DFT results

Compound  Symmetry  System  Method  Remark  Result
diffusion of the interstitial N along the coincidence interface of RuAl(110) with N-terminated TiN(111)  -  coincidence-site match of 13:21 surface cells, θ = 11.3°, TiN strain 1.7%, -1.2%  DFT (r2SCAN)  this method missed its lab check; an idealized interface  migration barrier along [001] 1.93 eV; migration barrier along [11̄0] 1.93 eV; lowest activation energy for migration along the boundary minus that in the bulk -0.05 eV; migration barrier in the easiest direction minus the bulk's, plus the segregation energy -0.24 eV
Nb₂N  P3̄1m, trigonal  Rh diffusing by the vacancy mechanism, on the Nb sublattice, in a pair with one Nb vacancy  PBEsol on r2SCAN geometries  not checked against measurements; activation energies built on it missed their lab check  activation energy for migration within the (001) plane 3.05 eV; upper bound on the 3D migration barrier 3.24 eV; maximum saddle-point energy of the dopant-moving jumps, with the lowest dopant–vacancy pair as zero 2.12 eV
zinc-blende GaAs  -  migration of the Sb interstitial, path: the lowest for long-range travel, charge +1  DFT (PBEsol)  -  diffusion energy barrier 0.68 eV
NbN  P6̄m2, hexagonal  migration of the Ti interstitial  DFT (r2SCAN)  not checked against measurements; a lower path may be missing  migration energy along [001] 1.55 eV; upper bound on the 3D migration barrier 1.70 eV; dissolution energy of Ti at the rate-limiting saddle point (reference: bulk titanium) 11.17 eV
Ti  P63/mmc  Li migration by the vacancy mechanism, on Ti's site, paired with a vacancy of Ti  RPBE on r2SCAN geometries  not checked against measurements; a structure wasn't relaxed in its final electronic state  activation energy for migration within the (001) plane 0.56 eV; upper bound on the 3D migration barrier 0.67 eV; maximum saddle-point energy of the dopant-moving jumps, with the lowest dopant–vacancy pair as zero 0.47 eV; solute–vacancy binding energy (positive = attractive) 0.10 eV
Mo₂C  Pbcn, orthorhombic  Y diffusing by the vacancy mechanism, replacing molybdenum, paired with a molybdenum vacancy, with a < c < b  DFT (r2SCAN)  not checked against measurements; activation energies built on it missed their lab check  migration energy along [001] 3.48 eV; upper bound on the 3D migration barrier 3.75 eV; maximum saddle-point energy of the dopant-moving jumps, with the lowest dopant–vacancy pair as zero 3.00 eV
NbC  Fm3̄m, cubic  migration of the Ag interstitial  DFT (r2SCAN)  not checked against measurements  migration barrier in all three dimensions 3.03 eV; dissolution energy of Ag at the rate-limiting saddle point (reference: bulk silver) 12.00 eV; energy cost of the true interstitial over the most stable form, where it replaces a host atom on its site 1.15 eV; direct interstitial hopping barrier (no intermediate substitutional configuration) 1.88 eV
RuSi  Pm3̄m, cubic  La diffusing by the vacancy mechanism, on the Ru sublattice, in a pair with one Ru vacancy  PBEsol on r2SCAN geometries  not checked against measurements; an upper bound; activation energies built on it missed their lab check  migration barrier in all three dimensions 3.40 eV; maximum saddle-point energy of the dopant-moving jumps, with the lowest dopant–vacancy pair as zero 0.56 eV
Ta₄N₃  I4/mmm, tetragonal  migration of the Pt interstitial, NaCl-derived structure with ordered structural vacancies  RPBE on r2SCAN geometries  not checked against measurements; a lower path may be missing  activation energy for migration within the (001) plane 3.81 eV; upper bound on the 3D migration barrier 4.05 eV; dissolution energy of Pt at the rate-limiting saddle point (reference: bulk platinum) 8.21 eV
Ti3SiC2  P63/mmc  Ag migration by the vacancy mechanism, on Si's site, paired with a vacancy of Si  RPBE on r2SCAN geometries  not checked against measurements; activation energies built on it missed their lab check  activation energy for migration within the (001) plane 0.70 eV; maximum saddle-point energy of the dopant-moving jumps, with the lowest dopant–vacancy pair as zero 0.44 eV
Ni₂Si  Pnma, orthorhombic  Na diffusing by the vacancy mechanism, replacing nickel, paired with a nickel vacancy, b the shortest and c the longest axis  RPBE on r2SCAN geometries  not checked against measurements; activation energies built on it missed their lab check  migration energy along [100] 1.33 eV; upper bound on the migration barrier within the (001) plane 1.53 eV; upper bound on the 3D migration barrier 1.66 eV; maximum saddle-point energy of the dopant-moving jumps, with the lowest dopant–vacancy pair as zero 1.10 eV
AuAl2  Fm-3m  W migration by the vacancy mechanism, on Al's site, paired with a vacancy of Al  DFT (r2SCAN)  not checked against measurements; activation energies built on it missed their lab check  migration barrier in all three dimensions 2.29 eV; maximum saddle-point energy of the dopant-moving jumps, with the lowest dopant–vacancy pair as zero 2.29 eV
Os  P6₃/mmc, hexagonal  Sn diffusing by the vacancy mechanism, on the Os sublattice, in a pair with one Os vacancy  RPBE on r2SCAN geometries  not checked against measurements  activation energy for migration within the (001) plane 3.19 eV; upper bound on the 3D migration barrier 3.35 eV; maximum saddle-point energy of the dopant-moving jumps, with the lowest dopant–vacancy pair as zero 1.00 eV; solute–vacancy binding energy (positive = attractive) 0.84 eV
zinc-blende AlAs  F-43m  Sn migration by the interstitial mechanism, path: the lowest for long-range travel, charge +2  DFT (PBEsol)  not checked against measurements  diffusion energy barrier 0.90 eV
TiN  Fm3̄m, cubic  migration of the Be interstitial  PBEsol on r2SCAN geometries  not checked against measurements  migration barrier in all three dimensions 2.04 eV; dissolution energy of Be at the rate-limiting saddle point (reference: bulk beryllium) 5.80 eV
TaSi₂  P6₂22, hexagonal  La diffusing by the vacancy mechanism, on the Si sublattice, in a pair with one Si vacancy  DFT (r2SCAN)  not checked against measurements; activation energies built on it missed their lab check  migration energy along [001] 2.98 eV; upper bound on the 3D migration barrier 3.50 eV; maximum saddle-point energy of the dopant-moving jumps, with the lowest dopant–vacancy pair as zero 2.98 eV